{"formula": "Cu8Ga3La3", "sg": "C2/m, No. 12", "xc": "r2SCAN", "optical dielectric constant (real part, 633 nm)": -4.8, "ε2 at 633 nm": 17}